First-principles data

HSE06 run on SrSbS2I in P21/m, (010) slab, 15.7 Å slab finished: E_vac − E_VBM = 5.65 eV
HSEsol run on Ca2Pb in Pnma, (100) surface, 14.7 Å film finished: E_vac − E_VBM = 2.85 eV
PBEsol run on Ba2SrSeO6 in Fm-3m, (110) slab, 11.8 Å slab finished: E_vac − E_VBM = 4.72 eV
PBEsol run on LaNbO4 in Cmc21, (010) slab, 14.6 Å slab finished: E_vac − E_VBM = 6.34 eV
vdW-DF-cx run on Al6PAs5 in C2, (100) surface, 12.0 Å film finished: E_vac − E_VBM = 5.36 eV
r2SCAN run on SrCoO6At in P312, (11-20) surface, 5.2 Å film finished: E_vac − E_VBM = 5.82 eV
HSE06 run on Cd3Zn2Te5 in I-4m2, (100) surface, 4.5 Å film finished: E_vac − E_VBM = 5.82 eV
r2SCAN run on InSbSSe2, neutral Se vacancy (next to 3 Sb) in a sheet, 35-atom cell (remark: doubtful) finished: E_vac − E_VBM = 5.36 eV
PBEsol run on NaBeP in P4/nmm, (101) surface, 13.0 Å film finished: E_vac − E_VBM = 4.40 eV
HSEsol run on Rb2PdP2 in Cmcm, (100) slab, 6.5 Å slab finished: E_vac − E_VBM = 1.81 eV
MS0 run on CsAuSe2S in C2/c, (001) slab, 10.6 Å slab finished: E_vac − E_VBM = 5.10 eV
SG4 run on BiSbSeTe2 in Cm, freestanding sheet, thickness of 2 layers (remark: doubtful) finished: E_vac − E_VBM = 4.86 eV